| Compound | Case | Method | DOS near EF (about ±0.2 eV) [states/eV per atom] |
|---|---|---|---|
| lanthanum tritelluride | 2D slab, in the unit cell of ThTe₃ | DFT-r2SCAN | 1.285 |